Computed values

the reaction cyclo[CH2CH2CHCHCH2CHCHCH]* + O* → cyclo[CH2CHCHCH2CHCHCHCH]* + OH* on Rh(100)
functional: r²SCAN+rVV10//rev-vdW-DF2
remark: not checked against measurements
reaction energy (each species adsorbed separately): -0.70 eV

HCO* ⟶ CH* + O* on the Si-terminated ZrSi<sub>2</sub>(021) surface (c < a < b)
functional: r²SCAN+rVV10//rev-vdW-DF2
remark: not checked against measurements
reaction energy (each species adsorbed separately): -2.10 eV

H-terminated Si(111) (one H per surface Si atom), etch step (*Si)SiBr3 + HBr(g) → *SiH + SiBr4(g) (HBr breaking the last Si-Si back bond; once the site has reacted with 2 HBr), cell area 1.15 nm²
functional: rev-vdW-DF2//r²SCAN+rVV10
remark: not checked against measurements; may include the relief of strain in an etched pit
reaction energy (from the separated reactants to the separated products): -1.03 eV
reaction energy (from the separated reactants to the adsorbed products, before desorption): -1.48 eV
desorption energy of the gaseous product: 0.45 eV

LaAlO<sub>3</sub> (amorphous), reaction Al-O + H2 → Al-H + H-O of one molecule with one Al-O bond, attack at Al with 5 O nearest neighbors, breaking a typical 1.81 Å bond to O, which has 2 Al and 1 La neighbors and bond angles of 114° and 125° with that bond
functional: rev-vdW-DF2 on r²SCAN+rVV10 geometries
remark: the same calculation in r2SCAN+rVV10 missed its lab check on reaction energies; a learned potential made the glass; other bonds change too; the search is unsure in glasses with a metal; the attacked bond doesn't fully break
reaction energy (from the free gas and the empty glass, negative if favourable): 1.68 eV

elementary step SiClF<sub>2</sub>* → SiF<sub>2</sub>* + Cl* on the Si-terminated (210) surface of HfSi (cell with b < c < a)
functional: optB88-vdW//rev-vdW-DF2
remark: not checked against measurements
reaction energy (each species adsorbed separately): -0.07 eV

otherwise hydrogen-covered AlN(0001) surface, reaction Cl* + H* → HCl(g) (recombinative desorption) at two neighbouring top atoms (Al-Cl and Al-H), H-covered to 0.75 monolayer, 1.00 nm² periodic surface cell
functional: HSE06-D3(BJ)//r²SCAN+rVV10
remark: not checked against measurements
reaction energy (to the separated products): 4.39 eV

HCHO* → HCO* + H* on Mo(110) precovered with 4.5 N(CH<sub>3</sub>)<sub>2</sub>/nm², supercell area of 1.12 nm²
functional: RPBE//rev-vdW-DF2
remark: not checked against measurements; the layer rearranges into a higher form than its reference, and a lower one may exist
reaction energy (each species adsorbed separately): -0.41 eV

the reaction SiCl2OH* → SiCl2* + OH* on Mo/Si-terminated tetragonal MoSi2(110)
functional: r²SCAN+rVV10//rev-vdW-DF2
remark: not checked against measurements
reaction energy (each species adsorbed separately): 0.23 eV

the reaction acac* → CH3C(CH)O* + CH3CO* on Ir(100), acac: acetylacetonate
functional: r²SCAN+rVV10//rev-vdW-DF2
remark: not checked against measurements
reaction energy (each species adsorbed separately): -0.91 eV

RuH<sub>2</sub>(PF<sub>3</sub>)* → RuH<sub>2</sub>* + PF<sub>3</sub>* on Al/Ru-terminated RuAl(110)
functional: r²SCAN+rVV10//rev-vdW-DF2
remark: this method puts whole depositions too far uphill; a ligand is bound by another atom than usual; the energy of spin polarization is rev-vdW-DF2's; the slab's lower magnetic state isn't used
reaction energy (each species adsorbed separately): 0.06 eV

the reaction SiH2(CH3)2* → SiH(CH3)2* + H* on Ni(111)
functional: r²SCAN+rVV10//rev-vdW-DF2
remark: not checked against measurements
reaction energy (each species adsorbed separately): -1.88 eV

reaction AlH(CH3)2* → Al(CH3)2* + H* on Al-terminated γ-TiAl(110) precovered with 8.8 Cl per nm², supercell area of 1.37 nm²
functional: rev-vdW-DF2
remark: this method puts whole depositions too far uphill; the surface itself rearranges; the layer rearranges into a lower form than its reference; it may split as it lands; an adsorbed state may be short-lived; the layer has a lower arrangement that the search missed; the search may have missed a lower arrangement of the layer; may include a further rebuilding of the surface; the layer is metastable
reaction energy (each species adsorbed separately): -0.14 eV

reaction Al(CH3)* → Al* + CH3* on Al/Rh-terminated RhAl(110) precovered with 5.9 Al(CH3) per nm², supercell area of 1.01 nm²
functional: optB88-vdW//rev-vdW-DF2
remark: this method puts whole depositions too far uphill; the layer rearranges into a higher form than its reference, and a lower one may exist
reaction energy (each species adsorbed separately): 1.73 eV

the reaction PF3* → PF2* + F* on Co/Si-terminated CoSi2(110)
functional: rev-vdW-DF2
remark: not checked against measurements
reaction energy (each species adsorbed separately): 0.03 eV

β-ZrF<sub>4</sub>(100) with one extra ZrF<sub>4</sub> unit, ligand transfer F* + AlCl(CH3)2 → CH3* + AlFCl(CH3), which hands CH3 to the added Zr atom (originally bonded to 6 F), 1.54 nm² supercell
functional: RPBE//r²SCAN+rVV10
remark: not checked against measurements; a surface atom is also pulled from its site
reaction energy (from the separated reactants to the adsorbed products, before desorption): -0.43 eV

La<sub>2</sub>Hf<sub>2</sub>O<sub>7</sub> (amorphous), reaction Hf-O + NH3 → Hf-NH2 + H-O of one molecule with one Hf-O bond, at one 2.03 Å bond of the attacked HfO6 unit, selected for low transition-state energy, the leaving O bound to 1 Hf and 3 La at 87°, 95° and 96° from the bond
functional: PBE0-D3(BJ) on r²SCAN+rVV10 geometries
remark: the same calculation in r2SCAN+rVV10 missed its lab check on reaction energies; a learned potential made the glass; other bonds change too; the search is unsure in glasses with a metal; the attacked bond doesn't fully break
reaction energy (from the free gas and the empty glass, negative if favourable): 0.24 eV

Al(CH<sub>3</sub>)<sub>2</sub>ClI* → Al(CH<sub>3</sub>)ClI* + CH<sub>3</sub>* on the Al/Cu-terminated θ-CuAl<sub>2</sub>(101) surface
functional: RPBE//rev-vdW-DF2
remark: this method puts whole depositions too far uphill
reaction energy (each species adsorbed separately): -0.25 eV

bare rutile SnO2(110), etch step *SnBr2 + HBr(g) → *SnBr2-Br + H (on 1 O) (HBr splitting its H-Br bond; once the site has reacted with 2 HBr), 1.29 nm² cell
functional: r²SCAN+rVV10
remark: not checked against measurements; a surface atom is also pulled from its site; other bonds change too; sensitive to the slab's thickness; the product isn't quite the equation's
reaction energy (from the separated reactants to the product): -2.63 eV

surface reaction Al(CH<sub>3</sub>)<sub>3</sub>I* + ZrI<sub>3</sub>* → Al(CH<sub>3</sub>)<sub>2</sub>I* + Zr(CH<sub>3</sub>)I<sub>3</sub>* on Al-terminated D0_23-ZrAl<sub>3</sub>(110)
functional: optB88-vdW//rev-vdW-DF2
remark: this method puts whole depositions too far uphill; an adsorbate has partly split
reaction energy (each species adsorbed separately): -0.58 eV

reaction iPr-dad* → CH3CH(CH3)NCHCHNC(CH3)CH3* + H* on Ni/Si-terminated NiSi(010) (axes b < a < c), iPr-dad: 1,4-diisopropyl-1,4-diazabutadiene
functional: RPBE//rev-vdW-DF2
remark: not checked against measurements; may include a sideways shift of the top layer, which this method favours
reaction energy (each species adsorbed separately): 0.30 eV

Zn(C<sub>2</sub>H<sub>5</sub>)<sub>2</sub>* + WCl<sub>5</sub>* → Zn(C<sub>2</sub>H<sub>5</sub>)<sub>2</sub>Cl* + WCl<sub>4</sub>* on W(110)
functional: r²SCAN+rVV10//rev-vdW-DF2
remark: this method puts whole depositions too far uphill; a bond is so stretched that an adsorbate may be little more than its pieces
reaction energy (each species adsorbed separately): 0.99 eV

amorphous Si2N2O with 1.7 NH2, 3.4 OH and 3.4 NH per nm², reaction NH2* + N2H4 → NHNH2* + NH3 (surface group's replacement), cell area 1.18 nm²
functional: rev-vdW-DF2//r²SCAN+rVV10
remark: not checked against measurements; its edge-sharing tetrahedra may be unusually reactive; one patch of a glass that a learned potential made
reaction energy (from the separated reactants to the separated products): -0.13 eV
reaction energy (from the separated reactants to the adsorbed products, before desorption): -0.62 eV
desorption energy of the gaseous product: 0.49 eV

borosilicate glass with four B to 15 Si (modelled as Si30B8O72), reaction Si-O + HCl → Si-Cl + H-O of one molecule with one Si-O bond, at one 1.63 Å bond picked for a low product, with the attacked Si bonded to 4 O, and the leaving O to 1 B and 1 Si at an angle of 137° to the bond
functional: rev-vdW-DF2 on r²SCAN+rVV10 geometries
remark: the same calculation in r2SCAN+rVV10 missed its lab check on reaction energies; the glass is a bond-switching model
reaction energy (from the free gas and the empty glass, negative if favourable): -0.20 eV

the reaction Ru(acac)3* → Ru(CH3C(O)CHC(CH2)O)(acac)2* + H* on Ru(0001) precovered with 15.7 Si per nm², 1.59 nm² cell, acac: acetylacetonate
functional: rev-vdW-DF2
remark: this method puts whole depositions too far uphill; the search may have missed a lower arrangement of the layer
reaction energy (each species adsorbed separately): -2.38 eV

β-Si3N4(0001) with 6.0 NH2 and 6.0 NH per nm², reaction N-H* + N-Ga(NH2)2* → (N)2Ga(NH2)* + NH3 (condensation; following N-H* + GaMe3 → N-GaMe2* + CH4 and then N-GaMe2* + NH3 → N-GaMe(NH2)* + CH4 and then N-GaMe(NH2)* + NH3 → N-Ga(NH2)2* + CH4; the grafted Ga is bonded to one N and one NH2 of the surface), 1.50 nm² cell
functional: HSE06-D3(BJ)//r²SCAN+rVV10 with a ωB97M-V cluster correction
remark: not checked against measurements
reaction energy (to the separated products): 0.98 eV
reaction energy (to the adsorbed products, before desorption): 0.15 eV
desorption energy of the gaseous product: 0.83 eV

reaction Ta(NH3)Cp(CO)3* → Ta(NH3)Cp(CO)2* + CO* on N-terminated ε-TaN(10-11)
functional: RPBE//rev-vdW-DF2
remark: this method puts whole depositions too far uphill; a bond is so stretched that an adsorbate may be little more than its pieces; a pose with a barely broken bond is lower
reaction energy (each species adsorbed separately): -1.57 eV

Pd(111) with 1.0 Br/nm² on the terrace, etch step *Pd + *Br → PdBr(g) (the Pd is an adatom, and takes Br from the terrace), 1.05 nm² supercell
functional: RPBE//r²SCAN+rVV10
remark: not checked against measurements; its electronic state is in doubt
reaction energy (to the adsorbed products, before desorption): 0.03 eV

SiH<sub>2</sub>I<sub>2</sub>* dissociation to SiH<sub>2</sub>I* + I* on the (100) face of Ni-terminated δ-Ni<sub>2</sub>Si, axes chosen so that b < a < c, carrying 5.7 Cl per nm², supercell area of 1.05 nm²
functional: r²SCAN+rVV10//rev-vdW-DF2
remark: not checked against measurements; an adsorbed state may be short-lived; it may split as it lands
reaction energy (each species adsorbed separately): -1.43 eV

elementary step Si(CH<sub>3</sub>)<sub>2</sub>(CHCH<sub>2</sub>)* → Si(CH<sub>3</sub>)(CHCH<sub>2</sub>)* + CH<sub>3</sub>* over Al/Cu-terminated η2-CuAl(001) with lattice axes ordered b < c < a
functional: rev-vdW-DF2
remark: not checked against measurements
reaction energy (each species adsorbed separately): 0.20 eV

a-SiOₓ (x = 1.5, Si<sub>44</sub>O<sub>66</sub> model), reaction Si-O + HCl → Si-Cl + H-O of one molecule with one Si-O bond, averaged over 2 representative bonds
functional: r²SCAN on r²SCAN+rVV10 geometries
remark: the same calculation in r2SCAN+rVV10 missed its lab check on reaction energies; the glass is a bond-switching model; at some sites the attacked bond doesn't fully break
reaction energy (from the free gas and the empty glass, negative if favourable): 1.27 eV

ZrO<sub>2</sub> (amorphous), reaction Zr-O + H2S → Zr-SH + H-O of one molecule with one Zr-O bond, for cleavage of one 2.01 Å bond selected for a low transition-state energy, where the attacked Zr has 6 O neighbors and the departing O has 3 Zr neighbors, with angles of 99° and 151° to the bond at that O
functional: r²SCAN on r²SCAN+rVV10 geometries
remark: the same calculation in r2SCAN+rVV10 missed its lab check on reaction energies; a learned potential made the glass; other bonds change too; the search is unsure in glasses with a metal; the attacked bond doesn't fully break
reaction energy (from the free gas and the empty glass, negative if favourable): 0.81 eV

mono-H-terminated diamond(100)-(2×1) with one H per dimer atom, etch step (*C)CH3 → *CH + CH2(g) (CH2 leaving; once the site has reacted with 2 H2), cell area 1.01 nm²
functional: rev-vdW-DF2//r²SCAN+rVV10
remark: r2SCAN+rVV10 missed its lab check on desorption; may include the relief of strain in an etched pit
reaction energy (to the separated products): 2.62 eV